Calculated properties

* NaNCO (space group R3m, #160), +1% biaxial strain in the (0001) plane: LDA conduction-band effective mass 0.64 m_0
* SiS2 (space group P3_221, #154): SCAN conduction-band effective mass 0.55 m_0
* antifluorite Li2Se, at 8 GPa: PBEsol conduction-band effective mass 0.34 m_0
* cristobalite-type BPO4 (space group I-4, #82), +3% biaxial strain in the (100) plane, other dimensions held: GLLB-SC conduction-band effective mass 0.61 m_0
* zinc-blende AlAs, +0.8% biaxial strain in the (111) plane: r2SCAN conduction-band effective mass 0.32 m_0 [experimental value: unstrained AlAs (zinc blende, F-43m): electron mass 0.71 m_e (density-of-states)]
* Li3Sb (space group Fm-3m, #225), -0.8% biaxial strain in the (001) plane: LDA conduction-band effective mass 0.38 m_0
* clausthalite (PbSe): SCAN conduction-band effective mass 0.14 m_0 [experimental value: electron mass 0.07 m_e (300 K)]
* InGaAlP3 (space group P3m1, #156): LDA conduction-band effective mass 0.13 m_0
* ordered Sn0.5Si0.5O2 (space group I-4, #82): PBEsol conduction-band effective mass 0.60 m_0
* tetragonal PbTiO3: vdW-DF2 (remark: doubtful) conduction-band effective mass 0.84 m_0
* zinc-blende GaAs: PBEsol conduction-band effective mass 0.02 m_0 [experimental value: electron mass 0.068 m_e (zincblende, 300 K)]
* GaAlN2 (space group R3m), +0.8% biaxial strain in the (0001) plane: rev-vdW-DF2 conduction-band effective mass 0.22 m_0